Computed values

a-InGaZnO4 (cooling rate 270 K/ps), O atom (of a hydroxyl; neighbours In at 2.15 Å (which has 5 O), In at 2.18 Å (6 O), In at 2.43 Å (7 O); H at 0.978 Å; 0.98 Å from the defect) at interstitial H (charge +1; as a hydroxyl; nearest metals In at 2.6 Å, In at 2.7 Å, In at 2.8 Å, Ga at 2.8 Å and Zn at 2.9 Å); HSE06 ΔSCF on r2SCAN geometries (remark: a learned potential made the glass; includes a lasting rearrangement of the glass; without the cell's charged background, about 0.2 eV higher per unit of positive charge); O 1s core-level shift (CLS) from the mean O binding energy in the pristine film: 1.42 eV